Simulation summary

When holmium dodecaboride in No. 225 is calculated with PBEsol, the density of states N(E) averaged over approximately E_F ± 0.4 eV is 0.685 states/eV per atom, the spin polarisation in the vicinity of the Fermi level is -90.43 % and the largest single-site spin moment (m_max) is 3.630 μ_B. We ran PBEsol on Mg on the Ti site (MgTi) in Cu2Ti in No. 191 (1 out of 9) and found that its density of states N(E) averaged over approximately E_F ± 0.4 eV is 0.663 states/eV per atom. When As on the Te site (AsTe) (next to 5 Pb and 1 Sn) in HgSn2Pb3Te6 in No. 6 (1 out of 12) is calculated with r2SCAN+SOC (remark: doubtful: the cells may differ in a second way, such as a distortion that only some of them made, so their differences needn't come from the stated change), the density of states N(E) averaged over approximately E_F ± 0.4 eV is 0.305 states/eV per atom. When PtNi5Co10 in No. 71 is calculated with N12, the density of states N(E) averaged over approximately E_F ± 0.4 eV is 1.187 states/eV per atom, the spin polarisation in the vicinity of the Fermi level is -66.58 % and the largest single-site spin moment (m_max) is 1.633 μ_B.